First-principles data

Calculations on delafossite PdCoO2 (space group R-3m) (+1.5% uniaxial strain along [1-100], other dimensions held) with PBEsol+DMFT yield a largest lasting magnetic moment of any d shell in the paramagnetic regime of 0.091 μB, an instantaneous d-shell moment (maximum over sites) of 1.035 μB and a mass enhancement m*/m of 1.256.
Calculations on trigonal NbCu2As2 (space group P-3m1) with PBEsol+DMFT yield a largest lasting magnetic moment of any d shell in the paramagnetic regime of 0.353 μB, an instantaneous d-shell moment (maximum over sites) of 1.806 μB and a mass enhancement m*/m of 1.204.